Calculated properties

tetragonal Ag3MgCa4 (P4/mmm), neutral oxygen interstitial, 32 atoms per supercell / r²SCAN+D3(BJ)-ATM / density of states within about 0.4 eV of the Fermi level: 0.656 states/eV per atom
trigonal InAgAu2Sb (P3m1) / optB88-vdW / density of states within about 0.4 eV of the Fermi level: 0.378 states/eV per atom
monoclinic In3Pd2Sr2 (C2/m), indium-site cadmium (4-fold site), 1/12 substitution / r²SCAN+SOC / density of states within about 0.4 eV of the Fermi level: 0.479 states/eV per atom
monoclinic Au2TaZr7C4As2 (Cm), far configuration / LAK / density of states within about 0.4 eV of the Fermi level: 0.478 states/eV per atom
Ca4SnP (P4/mmm), Ga substituting for Sn, 1 in 4 / HSE06 / density of states within about 0.4 eV of the Fermi level: 0.309 states/eV per atom
hexagonal AlRuTi6C4 (P-6m2), neutral missing carbon atom (site 2 of 2), 48 atoms per supercell / r2SCAN / density of states within about 0.4 eV of the Fermi level: 0.406 states/eV per atom
tetragonal La6CaTe8 (I4/mmm), neutral interstitial calcium, 30 atoms per supercell / mBEEF / density of states within about 0.4 eV of the Fermi level: 0.588 states/eV per atom
trigonal ordered SnS1.5Te0.5 (P3m1), neutral missing sulfur atom (site 4 of 6), 48 atoms per supercell / r2SCAN / density of states within about 0.4 eV of the Fermi level: 0.201 states/eV per atom
rock-salt InSe (Fm-3m), indium-site tungsten, 1/16 substitution / PBEsol / density of states within about 0.4 eV of the Fermi level: 0.378 states/eV per atom
rhombohedral Tl2CoGeO6 (R3) / r²SCAN+rVV10 / density of states within about 0.4 eV of the Fermi level: 0.220 states/eV per atom / spin polarisation near the Fermi level: -92.38 % / largest spin moment on one atom: 2.660 μB
hexagonal RuYP (P-62m) / PBEsol / density of states within about 0.4 eV of the Fermi level: 0.340 states/eV per atom
tetragonal Mn2BaAs2 (I4/mmm), barium-site strontium, 1/5 substitution / PBEsol / density of states within about 0.4 eV of the Fermi level: 0.460 states/eV per atom / net spin moment of the cell: 0.000 μB / largest spin moment on one atom: 3.219 μB